Computed values

monoclinic Al₇BN₈ [Cm], Ag-for-B substitution (Ag_B), atomically ordered alloy; DD-RSH-CAM; Ag–N nearest-neighbour bond length for charge +1: 2.16 Å; off-center distance of the Ag dopant, charge state +1: 0.10 Å; Ag–N nearest-neighbour bond length for charge 0: 2.17 Å; off-center distance of the Ag dopant, charge state 0: 0.20 Å; Ag–N nearest-neighbour bond length for charge -1: 2.18 Å; off-center distance of the Ag dopant, charge state -1: 0.13 Å